- rhombohedral CeThBr$_7$ (R3m): r2SCAN+U formation energy -2.02 eV/atom
- tetragonal NaAgGa$_2$O$_4$ (I$\bar{4}$): r2SCANh formation energy -1.71 eV/atom
- orthorhombic CoBe$_4$C (Cmcm): r2SCAN meta-GGA formation energy -0.21 eV/atom
- monoclinic Na$_2$CdO$_2$ (C2/c): HSE06 hybrid DFT formation energy -1.18 eV/atom
- CuGaI4 (P-42c): r2SCAN+rVV10 formation energy -0.45 eV/atom
- triclinic BaReO$_3$N (P$\bar{1}$): HSE06 hybrid DFT formation energy -1.82 eV/atom
- monoclinic PrTaO$_4$ (praseodymium orthotantalate) (P2/c): r2SCAN meta-GGA formation energy -3.49 eV/atom
- SrCd2Sb2 (P-3m1): GGA-PBE formation energy -0.52 eV/atom
- tetragonal IrTeBr (P4$_2$/mmc): r2SCAN+rVV10 formation energy -0.27 eV/atom
- Co3Pt (Pmmn): r2SCAN meta-GGA formation energy -0.10 eV/atom
- Be2SiO4 (I-42d): GGA-PBE formation energy -2.68 eV/atom; vs experiment: Be2SiO4 (phenacite, R-3): formation enthalpy -2143 kJ/mol (298 K)
- tetragonal Tl$_2$SrP$_4$O$_{12}$ (I$\bar{4}$): r2SCAN meta-GGA formation energy -2.35 eV/atom
- cubic Rb$_3$YF$_6$ (Fm$\bar{3}$m): r2SCAN meta-GGA formation energy -3.50 eV/atom
- tetragonal BaYMn$_2$O$_5$ (P4/mmm): r2SCAN meta-GGA formation energy -2.82 eV/atom
- TlLuTe2 (R3m): r2SCAN+rVV10 formation energy -1.15 eV/atom
- tetragonal AuUSe (I4/mmm): GGA-PBE formation energy -0.66 eV/atom